Computed values

TASK run on Ga vacancy near the interface of SiO2 on the polar faces of GaN, interface 1: Ga-polar GaN(0001) against SiO2, site 6.0 Å into GaN with 4 N neighbours (remark: one site in one model; a metastable level in HSE06; the defect moves or rebonds away from this site; the same calculation in HSE06 missed its lab check) finished: defect transition level (+2/+1) above EV of GaN = 0.56 eV
r2SCAN meta-GGA run on wurtzite GaN [P63mc], Si on Ga's site next to a vacancy of Ga, in its lowest form at each charge (remark: not checked against measurements) finished: trace of the relaxation volume tensor for q = -1, EF at the VBM = -3.5 Å3, defect relaxation volume in charge state -1 at EF = E_CBM = -9.2 Å3, strain derivative of the defect formation energy, dE_f/dε, for biaxial tension in the (001) plane, q = -1, EF at the VBM = 80 meV/%, strain sensitivity of the defect formation energy under [100] uniaxial tensile stress, signed minimum over orientations (q = -1, Fermi level at VBM) = -1 meV/%, max. dE_f/dε over orientations (uniaxial stress ∥ [100], tensile ε > 0, q = -1, EF = E_VBM) = 59 meV/%
r2SCAN+rVV10 run on zinc cluster containing 4 atoms, supported on molybdenum(110), lowest-energy flat-lying configuration finished: shortest Zn-Zn bond length in the cluster = 2.62 angstrom, nearest-neighbor distance to a surface Mo atom = 2.56 angstrom, net Bader charge of the cluster = -0.48 e, Σm_Hirshfeld over the cluster atoms (spin only) = 0.0 μB, cluster–support adhesion energy, E_adh (gas-phase cluster fixed in the adsorbed geometry as reference, positive for binding) = 7.87 eV
LAK on r2SCAN geometries run on amorphous In-Ga-Zn-O (In:Ga:Zn = 2:1:3), In atom (bonded to 5 O and 1 H; to 6 O without the defect; 2.09 Å from the defect) at an O vacancy holding two H (charge +2; as one H on metal and a hydroxyl; the missing O was bonded to 4 In; nearest metals In at 2.2 Å, In at 2.2 Å, In at 2.5 Å, Zn at 3.0 Å and In at 3.1 Å) (remark: such values missed their lab check, which had only other elements; a learned potential made the glass; includes a lasting rearrangement of the glass) finished: ¹¹⁵In quadrupolar coupling constant C_Q = -159 MHz
optB88-vdW//rev-vdW-DF2 run on the reaction AlClI* → AlI* + Cl* on Al-terminated Ni2Al3(10-11) (remark: this method puts whole depositions too far uphill) finished: ΔEr (each adsorbed species calculated separately) = -0.38 eV
HSE06 on r2SCAN geometries run on silicon (Si) [Fd-3m, #227], Ge replacing Si at a full screw dislocation, Burgers vector 1/2⟨110⟩, line along ⟨110⟩, core structure: glide set, reconstructed with a double period, one defect per 15.4 Å of line (remark: the same calculation in r2SCAN missed its lab check) finished: defect–dislocation binding energy for q = 0, positive for attraction = 0.06 eV
ωB97X-D3(BJ) run on gas-phase reaction Hf(MeCp)2(CH3)2 + Si(OH)(NH2)3 → Hf(OSi(NH2)3)(MeCp)(CH3)2 + MeCpH, second reactant: a molecular model of a silanol on nitride; surface modeled: silicon nitride; MeCpH: 1-methylcyclopentadiene (remark: the new group bends back onto the metal, which a surface may not allow) finished: new Hf–O bond length in the first product = 2.03 angstrom, Mayer bond order of the first product's new hafnium–oxygen bond = 0.85, q_Hf (Hirshfeld, product 1) = 0.62 e
transition-state theory on r2SCAN+rVV10 run on a single Cu adatom on Ru(0001) with a quarter monolayer of N (remark: not checked against measurements; the slab's magnetism may be an artefact; the added element's arrangement is assumed; the prefactor is assumed, and may be tenfold off; only a scale, as the barrier is under 3 kT) finished: hop frequency per pathway in the easiest direction at 400 °C = 8.9e+11 s⁻¹
PBEsol ΔSCF on r2SCAN+rVV10 geometries run on hydroxylated monoclinic HfO2(-111), with 2.3 terminal OH and 2.3 bridging OH per nm², C atom (in a molecule with no bond to the surface; bonded to 2 H and 2 C; one of 2 alike) of intact adsorbed Ru(EtCp)2, coverage 0.76 per nm² (remark: not checked against measurements) finished: core-level C 1s binding-energy shift (relative to C bonded to 2 H and 2 C in gaseous Ru(EtCp)2) = -0.30 eV
r2SCAN meta-GGA run on interstitial H in amorphous In-Sn oxide (In:Sn = 5:1) (remark: a learned potential made the glass; not checked against measurements; leaves out levels buried in the valence band; some of its traps are shallow in r2SCAN, and may ionise in a larger cell) finished: spread (standard deviation) across sites of the occupied Kohn–Sham defect state for a hydroxyl next to two trapped electrons, charge state -1 = 0.23 eV
RPBE//rev-vdW-DF2 run on reaction 5/2 Zr(N(CH3)2)4(g) + 2 AlCl3(g) → ZrAl2(s) + 3/2 ZrCl4(g) + 10 CH3NCH2(g) + 5 H2(g) (remark: this method missed its lab check, putting depositions too far uphill) finished: E_elec(products) − E_elec(reactants) = 10.05 eV, ΔrG at 200 °C, pi = 1 bar for every gas = 0.50 eV, ΔrG at 300 °C, pi = 1 bar for every gas = -1.15 eV, ΔrG at 400 °C, pi = 1 bar for every gas = -2.81 eV
ωB97X-D3(BJ) run on the gas-phase ligand exchange Rh(CH2CHCH2)(CO)2 + GeH4 → RhH(CO)2 + GeH3CH2CHCH2 finished: entropy of the singlet transition state for step 2 of 2 relative to the separated reactants at 298 K and 1 bar = -155.2 J/(mol K), zero-point energy contribution to the transition-state enthalpy relative to the separated reactants (singlet pathway, step 2 of 2) = 8.1 kJ/mol
r2SCAN ΔSCF run on beta-gallium oxide [C2/m, #12], C-S pair (C_O–S_O), charge 0, on the O site with 3 Ga at 1.84 to 1.94 Å, atom: C with 1 S at 1.78 Å and 3 Ga at 1.93 to 1.98 Å, part of the defect (remark: such values missed their lab check) finished: initial-state component of the C 1s XPS chemical shift, referenced to the carbon interstitial in the +4 charge state = -7.96 eV
r2SCAN+rVV10 with HSE06 band edges run on CdMg3Te4 [P-43m, #215], W dopant on a Mg site, atomically ordered alloy (remark: such peaks were too low in GaN) finished: emission maximum assuming radiative electron capture by a center of charge +2 = 1.39 eV
DFT (PBEsol) run on α-cristobalite SiO2(101) with 4.9 single silanols per nm², band of the antisymmetric Si-O stretch of O bonded to two Si (one mode per cell) at the reacting site before the step O-SiMe3* + BCl3 → O-BCl2* + SiMe3Cl (earlier: SiMe3(NMe2) binds at O-H and loses NMe2 as HNMe2), 1.6 nm² cell (remark: not checked against measurements) finished: infrared band strength per cell for out-of-plane polarisation = 380 km/mol
ωB97X-D3(BJ) run on the gas-phase protolysis GeH3NH2 + NH3 → GeH2(NH2)2 + H2 finished: entropy of reaction at 298 K and 1 bar = -29.6 J/(mol K), zero-point vibrational energy contribution to the heat of reaction = -14.6 kJ/mol
r2SCAN meta-GGA run on amorphous oxide of Ga and Zn in the atomic ratio 1:5, Zn atom (bonded to 4 O; 3.53 Å from the defect) at an O vacancy holding one H (charge +1; as H on metal; the missing O was bonded to 4 Zn; nearest metals Zn at 1.6 Å, Zn at 2.0 Å, Zn at 2.1 Å, Zn at 2.9 Å and Zn at 3.5 Å) (remark: not checked against measurements; a learned potential made the glass; without the cell's charged background, about 0.2 eV higher per unit of positive charge; with the core hole its sign may differ) finished: initial-state contribution to the Zn 1s binding energy shift from the average over Zn atoms in the defect-free film = -0.02 eV, initial-state Zn 1s core-level shift (CLS) from the same atom's binding energy in the pristine structure = -0.09 eV
rev-vdW-DF2 run on uncoated AlN(10-10) substrate, ordered monolayer of the carboxylic acid C13H23F3O2 (R-COOH → RCOO* + H*, R = 12,12,12-trifluorododecyl, H* on a surface anion), 4.32 molecules/nm², 2 per cell (remark: this kind of calculation missed its lab check; such tilts were far too large) finished: average angle between the molecular tails and the surface normal = 39.5 °
r2SCAN+rVV10 on rev-vdW-DF2 geometries run on OH-saturated 4H-SiC(0001), each outermost Si carrying one OH, ordered monolayer of the aminosilane C10H16F9NSi (O-H* + R-SiMe2(NMe2) → O-SiMe2R* + HNMe2, R = 1H,1H,2H,2H-perfluorohexyl), 3.05 molecules/nm², 1 per cell (remark: not checked against measurements; on the hexagonally stacked one of this polytype's two terraces) finished: energy change per molecule on reaction of the gas with the uncoated surface (negative if energy is released) = -0.67 eV
LC-ωPBE-D3(BJ)/SMD//B3LYP-D4 run on reaction in which aqueous H2O2 retains its O–O bond while splitting the Nb–N bond of a NbO(OH)2-NHNbO(OH)2 cluster mimicking an oxidized niobium nitride surface, 3 additional explicit water molecules, 1 M etchant, pathway in which the metal first binds the incoming group (remark: this method missed its lab check; includes the metal's uptake of water; the metal may hold too few waters; forms with a further bridge, which can be much lower, were left out) finished: Gibbs free energy of the reactant complex relative to the separated reactants at 25 °C = -65.3 kJ/mol, relative free energy ΔG of IM1 at 25 °C (bond still intact, new ligand other than water at the metal centre, separated reactants taken as zero) = -77.2 kJ/mol, Gibbs free energy of the second transition state (H transfer) relative to the separated reactants at 25 °C = -72.0 kJ/mol, G_rel of intermediate 2 after coordination of a new non-water ligand to the metal and before bond cleavage (25 °C, reference: separated reactants) = -77.1 kJ/mol, free energy of the third transition state (Nb-N bond breaking with hydrogen transfer) with respect to the isolated reactants at 25 °C = -67.3 kJ/mol
r2SCAN+rVV10 run on hydroxylated MgO(111), with 13.1 bridging OH per nm², after replacing 9.8 OH per nm² by Cl, 0.92 nm² cell (remark: a rebuilt layer, which a real surface needn't reach) finished: mean q_Bader(Mg) before modification, lifted surface Mg bonded to 3 added Cl atoms = 1.75 e, average Bader charge after modification on lifted surface Mg bonded to 3 added Cl = 1.73 e, average length on the unmodified surface of the back bonds to O that stay intact, for surface Mg later lifted and bonded to 3 added Cl = 2.015 angstrom, average length of the intact Mg–O back bonds after surface modification (lifted surface Mg bonded to 3 added Cl) = 1.928 angstrom
rev-vdW-DF2 run on bare CoSi2(111), ending in a Si-Co-Si trilayer, ordered monolayer of the amine C4H11N (R-NH2 → RNH2*, R = butyl), 5.47 molecules/nm², 2 per cell (remark: this kind of calculation missed its lab check; such tilts were far too large; not every molecule is bonded to the surface) finished: average angle between the molecular tails and the surface normal = 13.5 °
r2SCAN+rVV10 run on a 5-atom Pd cluster on bare cubic TaN(100), distorted, lowest form found, unreacted with the surface (remark: this method missed its lab check; rests on an intact structure that is metastable against reacting with the surface; the slab's magnetism may be an artefact; this method wrongly makes the bulk metal magnetic; a soft, vacancy-free slab, unlike the real crystal) finished: energy per atom above the bulk-metal reference = 0.48 eV
r2SCAN meta-GGA run on amorphous In-Ga-Zn-O (In:Ga:Zn = 4:2:3), In atom (with a share of the trapped electrons; neighbours O at 2.09, 2.10 and 2.15 Å; nearest metal In at 2.88 Å; 1.86 Å from the defect) at an O vacancy with one H 2.8 Å away (charge -1; as H on metal; the missing O was bonded to 3 In; the metals nearest to the vacant site are In at 1.9 Å, In at 2.0 Å, In at 2.5 Å, In at 3.1 Å and In at 3.2 Å) (remark: not checked against measurements; a learned potential made the glass; metals trap two of the electrons, and in HSE06 such forms are almost never as stable as charge +1; without the cell's charged background, about 0.2 eV higher per unit of positive charge; with the core hole its sign may differ) finished: initial-state contribution to the In 1s binding energy shift from the average over In atoms in the defect-free film = 0.20 eV, initial-state In 1s core-level shift (CLS) from the same atom's binding energy in the pristine structure = 0.70 eV